Sr6La3Cu3Ti3O20 (Cm) by DFT-r2SCAN -> conduction-band effective mass 4.90 mₑ